The recoil ejection of O from the surface of clean Al(100) + 0.8 O/nm² (kick along the outward normal to the O atom, which has 3 O-Al bonds to the surface and is outermost, 1.27 nm² cell at 0 K, one trajectory after a recoil of 9.129 eV) was studied in r2SCAN molecular dynamics, where its O rise (t = 5.24 fs) equals 0.54 Å, its O rise (t = 11.12 fs) equals 1.07 Å, its O rise (t = 17.1 fs) equals 1.51 Å, its O rise (t = 26.12 fs) equals 2.04 Å, its O rise (t = 36.97 fs) equals 2.56 Å and its O rise (t = 47.34 fs) equals 3.00 Å. The recoil ejection of O from the surface of initially bare cubic TaN(100), then modified (added O: 1.3 per nm²) (kick along the outward normal to the O atom, which has 1 O-Ta bond to the surface and is outermost, 0.77 nm² cell at 0 K, one trajectory after a recoil of 9.124 eV) was studied in r2SCAN molecular dynamics, where its O rise (t = 5.49 fs) equals 0.53 Å, its O rise (t = 12.89 fs) equals 1.05 Å, its O rise (t = 23.46 fs) equals 1.58 Å, its O rise (t = 35.08 fs) equals 2.02 Å and its O rise (t = 51.68 fs) equals 2.53 Å.